Task: estimate the HISS result for cobalt substituting for tungsten (Co<sub>W</sub>) in D019 WIr<sub>3</sub> [P6<sub>3</sub>/mmc] (1 in 6).
Answer: density of states within about 0.4 eV of the Fermi energy 0.341 states/eV per atom, spin polarization near E<sub>F</sub> -15.80 %, total magnetization of the cell 2.846 μB and highest spin magnetic moment among all atomic sites 2.323 μB

Task: estimate the TASK result for intermetallic TaIrCoAl [P4mm].
Answer: density of states within about 0.4 eV of the Fermi energy 0.555 states/eV per atom

Task: estimate the r2SCAN result for a neutral vacancy on the phosphorus sublattice (V<sub>P</sub>) (next to 2 Nb and 4 Ta) in TaNbMoP<sub>3</sub> (tantalum niobium molybdenum phosphide) [Amm2] (30-atom cell).
Answer: density of states within about 0.4 eV of the Fermi energy 0.391 states/eV per atom

Q: What does PBEsol give for intermetallic Ba<sub>6</sub>RhPd<sub>2</sub>Au [R3]?
A: The density of states within about 0.4 eV of the Fermi energy is 0.609 states/eV per atom.

Task: estimate the EV93 result for intermetallic V<sub>2</sub>Mo<sub>7</sub> [P-3m1].
Answer: density of states within about 0.4 eV of the Fermi energy 0.577 states/eV per atom

Task: estimate the vdW-DF3-opt1 result for Ti2CoCu3Al2 [Pm].
Answer: density of states within about 0.4 eV of the Fermi energy 0.703 states/eV per atom

Q: What does r2SCAN+D3(BJ) give for zirconium substituting for tantalum (Zr<sub>Ta</sub>) (next to 8 Ta) in intermetallic Ta<sub>8</sub>Pt [Fmmm] (1 in 32)?
A: The density of states within about 0.4 eV of the Fermi energy is 0.868 states/eV per atom.

Q: What does r2SCAN give for copper substituting for zinc (Cu<sub>Zn</sub>) in intermetallic La<sub>6</sub>CoZn<sub>2</sub> [P-62m] (1 in 6)?
A: The density of states within about 0.4 eV of the Fermi energy is 1.135 states/eV per atom.

Task: estimate the MS-B86bl result for MnN [I4/mmm].
Answer: density of states within about 0.4 eV of the Fermi energy 0.342 states/eV per atom and highest spin magnetic moment among all atomic sites 3.263 μB
Experimentally, MnN (θ, tetragonally distorted rocksalt, I4/mmm) has an ordered moment of 3.3 μB (for Mn, 298 K, neutron powder diffraction).

Task: estimate the HSE06 result for P substituting for Si (site 1 of 5) in Ge8Si5C3 [Cm] (1 in 15).
Answer: density of states within about 0.4 eV of the Fermi energy 0.113 states/eV per atom

Task: estimate the r2SCAN+rVV10 result for a neutral vacancy on the nickel sublattice (V<sub>Ni</sub>) in intermetallic Ba<sub>2</sub>PtNi [R3m] (28-atom cell).
Answer: density of states within about 0.4 eV of the Fermi energy 0.734 states/eV per atom, spin polarization near E<sub>F</sub> 0.08 %, total magnetization of the cell 0.831 μB and highest spin magnetic moment among all atomic sites 0.203 μB

Task: estimate the HSE06 result for a neutral vacancy on the nitrogen sublattice (V<sub>N</sub>) (site 1 of 2) in Zr<sub>5</sub>C<sub>2</sub>N<sub>3</sub> [I4/mmm] (50-atom cell).
Answer: density of states within about 0.4 eV of the Fermi energy 0.217 states/eV per atom